{"compound": "isolated neutral K–I diatomic system", "system": "lowest electronic state found, unrestricted calculation", "method": "scalar-relativistic r²SCAN", "mean-square total spin ⟨S²⟩ at a distance of 1.2 Å": 2.00, "mean-square total spin ⟨S²⟩ at a distance of 1.3 Å": 2.00, "mean-square total spin ⟨S²⟩ at a distance of 1.4 Å": 0.00, "mean-square total spin ⟨S²⟩ at a distance of 1.5 Å": 0.00, "mean-square total spin ⟨S²⟩ at a distance of 1.6 Å": 0.00, "mean-square total spin ⟨S²⟩ at a distance of 1.8 Å": 0.00}